DFT results

Pd4Ag4AlGa [Cmmm] / vdW-DF-cx (remark: doubtful: it includes the strain energy of another functional's geometry) / Pd2Ag2Al–Pd2Ag2Ga mixing energy (I4/mmm endmembers as reference) -0.354 meV/atom
Zn2La2PSbO2 [P4mm], +1.5% strain applied along the [100] axis / GAM / min. optical phonon freq. at Γ (imag. as negative) 33.28 cm⁻¹
ZnAuCsTe2 [Cmme] / GGA-PBEsol / transverse sound velocity v_t of the polycrystalline aggregate 0.876 km/s / Debye characteristic temperature from elastic data 91.45 K
AlGeSe [R-3m], in the unit cell of AlGeTe / rev-vdW-DF2 / ⟨d_NN⟩ 2.504 angstrom / avg. NN distance at the Se site (3 neighbors) 2.560 angstrom
Zr2VMo2 [R-3m] / GGA-PBEsol / cell volume per atom 17 Å^3/atom
In2PbBr2I2 [C2/m] / r2SCAN meta-GGA (remark: without LO-TO splitting) / highest-frequency Γ mode without LO–TO splitting 116 cm⁻¹
ZrTi3Te8 [R-3m], -0.5% uniaxial strain along [1-100] / rVV10 (remark: doubtful) / near-Fermi-level density of states (DOS, window half-width ≈ 0.4 eV) 0.516 states/eV per atom
GaSb (gallium antimonide) [R-3m] / BEEF-vdW / near-Fermi-level density of states (DOS, window half-width ≈ 0.2 eV) 0.049 states/eV per atom